Q: What does HSE06 give for a substitutional sulfur impurity at the selenium site in As2Se3 (arsenic triselenide) in C2/m (Wyckoff letter i, multiplicity 4, bonded to 3 As, mean bond length 2.64 Å) (remark: this charge state isn't settled)?
A: The d_min(S–As), q = 0 is 2.22 angstrom, the off-center distance of the S dopant, charge state 0 is 0.17 angstrom, the d_min(S–As), q = -2 is 2.30 angstrom and the off-center distance of the S dopant, charge state -2 is 0.32 angstrom.